Sr<sub>2</sub>AgAu<sub>3</sub>Sb<sub>4</sub> (P-4m2), 121Sb nuclear gamma resonance (NGR) spectrum
functional: r²SCAN+rVV10
mean isomer shift against InSb: -0.67 mm/s

AgAuSb4 (P2/m), 121Sb Mössbauer spectrum
functional: r²SCAN+rVV10
mean isomer shift against InSb: -1.94 mm/s

Ba<sub>2</sub>Pt<sub>3</sub>AuSb<sub>4</sub> (P-4m2), 121Sb nuclear gamma resonance (NGR) spectrum
functional: r²SCAN+rVV10
mean isomer shift against InSb: 0.23 mm/s

Au<sub>4</sub>In<sub>3</sub>Sb<sub>3</sub> (P3m1), 121Sb nuclear gamma resonance (NGR) spectrum
functional: DFT-r2SCAN
mean isomer shift against InSb: -3.17 mm/s